Simulation summary

compound	symmetry	system	method	remark	result
TS of the ligand exchange Pt(CH$_{2}$CHCH$_{2}$)$_{2}$(g) + Si$_{2}$H$_{6}$(g) → PtH(CH$_{2}$CHCH$_{2}$)(g) + CH$_{2}$CHCH$_{2}$SiH$_{2}$SiH$_{3}$(g)	-	singlet path, step 2 of 2	ωB97X-D3(BJ)	-	magnitude of the imaginary frequency 177 cm-1; Pt-Si distance (additional bond between the two reactants) 2.39 Å; Pt-Si Mayer bond order (additional bond between the two reactants) 0.58; total Hirshfeld charge on the first reactant's atoms 0.17 e
Ni$_{2}$Al$_{3}$	P$\bar{3}$m1, #164	Zr impurity, rich limits set by the pure elements or spontaneous vacancies, ignoring other compounds	optB86b-vdW on r²SCAN geometries	the same calculation in r2SCAN missed its lab check; this route is in doubt	equilibrium activation energy of diffusion by Ni vacancies, from its most stable site (Ni-rich) 6.33 eV; equilibrium activation energy of diffusion by Al vacancies, from its most stable site (Ni-rich) 2.35 eV; equilibrium activation energy of diffusion by Ni vacancies, from its most stable site (Al-rich) 2.23 eV; equilibrium activation energy of diffusion by Al vacancies, from its most stable site (Al-rich) 3.39 eV
antipolar orthorhombic Pbca ZrO$_{2}$ with a zinc cation fraction of 3.12% and a compensating oxygen-vacancy concentration of 1.56% of O sites	-	clamped to the polar phase's (001) plane at -2% biaxial strain, in its own lowest orientation, one quasi-random Zr31ZnO63 cell	HSE06 on r²SCAN+rVV10 geometries	not checked against measurements	highest filled level relative to the polar Pca21 film's (aligned at the anions) -0.11 eV; lowest empty level relative to the polar Pca21 film's (aligned at the anions) -0.06 eV
O dangling bond (backed by one Si) with added H near the interface of amorphous SiO2 on monolayer MoS2	-	0.5 Å into the amorphous SiO2 from interface 1	HISS	one site in one model; a lower structure may be missing; the same calculation in HSE06 missed its lab check	binding energy (positive if bound) relative to a free H atom (Fermi level at mid-gap of monolayer MoS2) 5.06 eV; binding energy (positive if bound) relative to a free H atom (Fermi level at the CBM of monolayer MoS2) 3.99 eV
a 5-atom Mg cluster on monolayer 1T-HfS2	-	lowest form found, unreacted with the surface	rev-vdW-DF2	the same calculation in r2SCAN+rVV10 missed its lab check	binding energy per atom against isolated adatoms (positive if bound) -0.13 eV; energy to detach one atom as an isolated adatom 0.08 eV; energy per atom relative to the bulk metal 0.16 eV; binding energy per atom against free atoms (positive if bound) 1.21 eV; energy to split into adsorbed clusters of 3 and 2 atoms 0.10 eV
alpha-alumina	R$\bar{3}$c, #167	La-La pair (La$_{Al}$–La$_{Al}$), in its lowest form at each charge	r2SCAN	the supercell may bias an open shell's anisotropy; not checked against measurements	slope of the formation energy with tensile biaxial strain in the (001) plane (charge -1, Fermi level at the valence band top) -1324 meV/%; slope of the formation energy with tensile strain under uniaxial stress along [100] (charge -1, Fermi level at the valence band top, minimum over orientations) -517 meV/%; slope of the formation energy with tensile strain under uniaxial stress along [100] (charge -1, Fermi level at the valence band top, maximum over orientations) -427 meV/%
zircon (ZrSiO$_{4}$)	-	vacancy-F pair (V$_{Si}$–F$_{O}$), charge 0, spin 1/2, about Cs symmetry, nucleus: F with 2 Zr at 2.04 to 2.24 Å, part of the defect, 2.65 Å from the atom with the most spin	DD-PBE0 on HSE06 geometries	-	isotropic ¹⁹F hyperfine coupling a -7.42 MHz; axial ¹⁹F hyperfine coupling b (A∥ = a + 2b) 2.17 MHz; net spin on the atom (in its Voronoi cell) 0.000 electrons
SiO$_{2}$-covered Si(111) (model #2)	-	O dangling bond (backed by one Si) (charge 0; spin moment 1 μB; 0.7 Å into the amorphous SiO2 from the interface; nearest its centre are O at 0.0 Å, Si at 1.6 Å and O at 3.1 Å) in a stack	PBEsol on HSE06 geometries	atoms' shifts narrowly missed their lab check; one small model of the interface; not converged with the cell's size	initial-state O 1s binding-energy shift caused by the defect (one atom 3.4 Å from the defect's centre, the lower in value of 2 sorts there) -0.35 eV; initial-state O 1s binding-energy shift caused by the defect (one atom 3.4 Å from the defect's centre, the higher in value of 2 sorts there) -0.17 eV; initial-state Si 2p binding-energy shift caused by the defect (one atom 3.5 Å from the defect's centre) -0.34 eV; initial-state Si 2p binding-energy shift caused by the defect (one atom 3.6 Å from the defect's centre) -0.10 eV; initial-state O 1s binding-energy shift caused by the defect (one atom 3.8 Å from the defect's centre, the lower in value of 2 sorts there) -0.30 eV; initial-state O 1s binding-energy shift caused by the defect (mean over 2 atoms 3.8 Å from the defect's centre, the higher in value of 2 sorts there) -0.08 eV
beta-gallium oxide	-	vacancy-Ti pair (V$_{O}$–Ti$_{Ga}$), on the Ga site with 6 O neighbours at a mean 2.00 Å and the O site with 4 Ga neighbours at a mean 2.01 Å, net spin 1 μB at charge +2 and 0 μB at charge +1, in a metastable form at charge +1	HISS	one charge is never the lowest (negative U); it has rearranged away from the named sites; the pair isn't bound at some charges; one vibration describes it poorly; such values missed their lab check	Huang Rhys factor (charge +2, from the geometry of charge +1) 59; effective phonon energy (charge +2, along the +2/+1 configuration coordinate) 30 meV; effective phonon energy (charge +1, along the +2/+1 configuration coordinate) 27 meV
rhombohedral LaAlO3	R-3c	B on La's site	r²SCAN with HSE06 band edges + a polaron self-interaction correction	a lower state may be missing; such peaks were too low in GaN	emission peak if radiative (electron capture at charge +1) 3.54 eV
In-Ga-Zn oxide (amorphous, 3:1:1 metal atomic ratio)	-	O atom (neighbours Ga at 1.90 Å (which has 5 O), In at 2.01 Å (4 O), In at 2.03 Å (5 O); 2.67 Å from the defect) at an O vacancy (charge 0; the missing O was bonded to 4 In; nearest metals In at 1.9 Å, In at 2.3 Å, In at 2.6 Å, In at 2.6 Å and In at 2.8 Å)	LAK ΔSCF on r²SCAN geometries	not checked against measurements; a learned potential made the glass; it may ionize in a larger cell	core-level O 1s binding-energy shift (relative to its element's mean in the defect-free film) -0.16 eV
amorphous In-Zn oxide (In:Zn = 2:1)	-	O atom (bonded to 3 In; 3.54 Å from the defect) at interstitial H (charge +1; as a hydroxyl; nearest metals In at 2.6 Å, In at 2.6 Å, In at 2.9 Å, In at 3.4 Å and In at 3.5 Å)	r2SCAN	not checked against measurements; a learned potential made the glass; without the cell's charged background, about 0.2 eV higher per unit of positive charge; with the core hole its sign may differ	initial-state O 1s binding-energy shift (relative to its element's mean in the defect-free film) -0.48 eV; initial-state O 1s binding-energy shift (relative to the same atom without the defect) 0.31 eV
P-for-C substitution in the near-interface region of the SiO$_{2}$/4H-SiC(11$\bar{2}$0) stack	-	2.1 Å into the 4H-SiC from interface 1	r2SCAN	one site in one model; the same calculation in HSE06 missed its lab check	transition level above valence band of 4H-SiC (+1/0) 0.86 eV; transition level above valence band of 4H-SiC (0/-1) 1.94 eV
amorphous In-Ga oxide (In:Ga = 1:1)	-	In atom (bonded to 6 O at 2.08 to 2.38 Å), defect-free, quenched sample 8	LAK on r²SCAN geometries	such values missed their lab check, which had only other elements; a learned potential made the glass	quadrupole coupling C_Q of ¹¹⁵In 280 MHz
Ge(110) whose top-layer Ge atoms each carry one H	-	etch step Br2(g) → Br (held as an anion, near the surface but with no covalent bond to it) + Br (on the site's own Ge and its neighbour Ge), with the surface's Ge-Ge parted (the first reaction of Br2 near the Ge-Ge back bond of (*Ge)(*GeH)2GeBr), 1.36 nm² cell	RPBE//r²SCAN+rVV10	r2SCAN+rVV10 missed its lab check on barriers; a lower path may exist; another bond may react more easily	activation barrier (from the adsorbed state) 0.95 eV; transition-state energy (relative to the separated reactants) 0.92 eV; reverse barrier -0.11 eV; overall barrier (largest rise from any state to a later one) 1.06 eV
amorphous indium-gallium oxide (2:1 In:Ga)	-	O atom (bonded to 2 In and 1 Ga; to 2 In and 2 Ga without the defect; 3.00 Å from the defect) at two interstitial H from a split H2 (charge 0; as one H on metal and a hydroxyl; the metals nearest to either H are In at 1.8 Å, Ga at 2.6 Å, In at 2.7 Å, In at 2.7 Å and In at 2.8 Å)	r2SCAN	such values missed their lab check; a learned potential made the glass; the sign means little, as η is near 1	quadrupole coupling C_Q of ¹⁷O -3.94 MHz; field-gradient asymmetry η 0.95